According to harmonic transition-state theory on rev-vdW-DF2, the elementary step CH2CH2I* + * → C2H4* + I* on Ir(111) (remark: this method missed its lab check on barriers) has a log10 of the forward rate constant in s⁻¹ (200 °C) of 13.0, a log10 of the forward rate constant in s⁻¹ (300 °C) of 13.1, a log10 of the forward rate constant in s⁻¹ (400 °C) of 13.1 and a log10 of the backward rate constant in s⁻¹ (300 °C, per site at unit coverages) of 0.2.
At the LAK on r2SCAN geometries level, an O atom (bonded to 1 In, 1 Ga and 1 Zn; 1.70 Å from the defect) at interstitial H (charge +1; as a hydroxyl; nearest metals Ga at 2.4 Å, Ga at 2.5 Å, In at 2.5 Å, In at 2.6 Å and Zn at 3.3 Å) in amorphous InGaZnO4 (remark: such values missed their lab check; a learned potential made the glass; the sign means little, as η is near 1) shows a quadrupole coupling C_Q of ¹⁷O of -3.86 MHz.
According to r2SCAN+rVV10//rev-vdW-DF2, surface decomposition of SiCl2F2* to SiClF2* + Cl* on the Si termination of TiSi2(111) in the C54 phase (remark: the same calculation in rev-vdW-DF2 missed its lab check) has an activation barrier from the adsorbed reactant of 0.72 eV and an energy of the transition state relative to the gas-phase reactant of 0.39 eV.
According to scalar-relativistic r2SCAN, a neutral N atom interacting with a neutral Sn atom in vacuum (unrestricted formalism, lowest electronic state obtained) has an expectation value of S² (0.15 Å apart) of 0.75, an expectation value of S² (0.2 Å apart) of 0.76, an expectation value of S² (0.25 Å apart) of 0.76, an expectation value of S² (0.3 Å apart) of 0.76, an expectation value of S² (0.35 Å apart) of 0.76 and an expectation value of S² (0.4 Å apart) of 0.76.